{"formula": "hexagonal TiCuSn", "sg": "P63/mmc, No. 194", "xc": "r²SCAN", "Ti 3d contribution to N(EF) in states per eV per Ti atom": 0.85, "Cu 3d contribution to N(EF) in states per eV per Cu atom": 0.064, "Sn 5s contribution to N(EF) in states per eV per Sn atom": 0.005, "Sn 5p contribution to N(EF) in states per eV per Sn atom": 0.065}
{"formula": "Y3AuO", "sg": "Cmcm", "xc": "r²SCAN", "Y 4d contribution to N(EF) in states per eV per Y atom": 1.05, "Au 5d contribution to N(EF) in states per eV per Au atom": 0.11, "O 2p contribution to N(EF) in states per eV per O atom": 0.036}
{"formula": "orthorhombic LaIr2Al3", "sg": "Cmcm, No. 63", "xc": "r²SCAN", "La 5d contribution to N(EF) in states per eV per La atom": 0.61, "La 4f contribution to N(EF) in states per eV per La atom": 0.081, "Ir 5d contribution to N(EF) in states per eV per Ir atom": 0.36, "Al 3p contribution to N(EF) in states per eV per Al atom": 0.25}
{"formula": "orthorhombic NdNiSn", "sg": "Pnma, No. 62", "xc": "r²SCAN", "Nd 5d contribution to N(EF) in states per eV per Nd atom": 0.77, "Ni 3d contribution to N(EF) in states per eV per Ni atom": 0.81, "Sn 5s contribution to N(EF) in states per eV per Sn atom": 0.029, "Sn 5p contribution to N(EF) in states per eV per Sn atom": 0.58}
{"formula": "orthorhombic Ca6RhPt", "sg": "Amm2, No. 38", "xc": "r2SCAN+rVV10", "Ca 3d contribution to N(EF) in states per eV per Ca atom": 0.40, "Rh 4d contribution to N(EF) in states per eV per Rh atom": 0.25, "Pt 5d contribution to N(EF) in states per eV per Pt atom": 0.081}
{"formula": "Ga2Al5", "sg": "C2/c", "xc": "r²SCAN", "Ga 4s contribution to N(EF) in states per eV per Ga atom": 0.12, "Ga 4p contribution to N(EF) in states per eV per Ga atom": 0.25, "Al 3p contribution to N(EF) in states per eV per Al atom": 0.25}
{"formula": "monoclinic BaPt2As2", "sg": "P21/m, No. 11", "xc": "r²SCAN", "Ba 5d contribution to N(EF) in states per eV per Ba atom": 0.42, "Pt 5d contribution to N(EF) in states per eV per Pt atom": 0.48, "As 4s contribution to N(EF) in states per eV per As atom": 0.059, "As 4p contribution to N(EF) in states per eV per As atom": 0.55}
{"formula": "monoclinic HfZrTiNi2Pd2As4", "sg": "Pm, No. 6", "xc": "r²SCAN", "Hf 5d contribution to N(EF) in states per eV per Hf atom": 0.20, "Zr 4d contribution to N(EF) in states per eV per Zr atom": 0.29, "Ti 3d contribution to N(EF) in states per eV per Ti atom": 0.36, "Ni 3d contribution to N(EF) in states per eV per Ni atom": 0.17, "Pd 4d contribution to N(EF) in states per eV per Pd atom": 0.062, "As 4s contribution to N(EF) in states per eV per As atom": 0.004}
{"formula": "tetragonal Y4Ga2O", "sg": "I4/mmm, No. 139", "xc": "r²SCAN", "Y 4d contribution to N(EF) in states per eV per Y atom": 0.28, "Ga 4s contribution to N(EF) in states per eV per Ga atom": 0.013, "Ga 4p contribution to N(EF) in states per eV per Ga atom": 0.25, "O 2p contribution to N(EF) in states per eV per O atom": 0.016}
{"formula": "hexagonal Nb2NiZn3", "sg": "P63/mmc, No. 194", "xc": "r²SCAN", "Nb 4d contribution to N(EF) in states per eV per Nb atom": 1.29, "Ni 3d contribution to N(EF) in states per eV per Ni atom": 0.74, "Zn 3d contribution to N(EF) in states per eV per Zn atom": 0.023}
{"formula": "orthorhombic LaWMoSi2C", "sg": "Pmmm, No. 47", "xc": "r²SCAN", "La 5d contribution to N(EF) in states per eV per La atom": 0.28, "La 4f contribution to N(EF) in states per eV per La atom": 0.11, "W 5d contribution to N(EF) in states per eV per W atom": 0.64, "Mo 4d contribution to N(EF) in states per eV per Mo atom": 0.72, "Si 3p contribution to N(EF) in states per eV per Si atom": 0.18, "C 2p contribution to N(EF) in states per eV per C atom": 0.16}
{"formula": "orthorhombic Pt2GaCrO8", "sg": "Cmmm, No. 65", "xc": "r²SCAN", "Pt 5d contribution to N(EF) in states per eV per Pt atom": 0.46, "Ga 4s contribution to N(EF) in states per eV per Ga atom": 0.002, "Ga 4p contribution to N(EF) in states per eV per Ga atom": 0.021, "Cr 3d contribution to N(EF) in states per eV per Cr atom": 0.47, "O 2p contribution to N(EF) in states per eV per O atom": 0.26}
{"formula": "monoclinic PdIrBr6", "sg": "C2/m, No. 12", "xc": "r2SCAN+rVV10", "Pd 4d contribution to N(EF) in states per eV per Pd atom": 0.24, "Ir 5d contribution to N(EF) in states per eV per Ir atom": 1.90, "Br 4p contribution to N(EF) in states per eV per Br atom": 0.40}
{"formula": "hexagonal Sr2Pt", "sg": "P-62m, No. 189", "xc": "r²SCAN", "Sr 4d contribution to N(EF) in states per eV per Sr atom": 0.17, "Pt 5d contribution to N(EF) in states per eV per Pt atom": 0.040}
{"formula": "CaCu4Zn8", "sg": "I4/mmm", "xc": "r²SCAN", "Ca 3d contribution to N(EF) in states per eV per Ca atom": 0.72, "Cu 3d contribution to N(EF) in states per eV per Cu atom": 0.091, "Zn 3d contribution to N(EF) in states per eV per Zn atom": 0.007}
{"formula": "orthorhombic Mg2Pt2In", "sg": "Immm, No. 71", "xc": "r²SCAN", "Pt 5d contribution to N(EF) in states per eV per Pt atom": 0.18, "In 5s contribution to N(EF) in states per eV per In atom": 0.067, "In 5p contribution to N(EF) in states per eV per In atom": 0.50}